Calculations on Hf on Si's site near the interface of monoclinic HfO2(001) on amorphous SiO2 (6.3 Å into the amorphous SiO2 from interface 2, at a site bonded to 4 O) with HISS (remark: one site in one model; shallow levels aren't counted) yield a stable charge across the gap of monoclinic HfO2 of 0.00 e.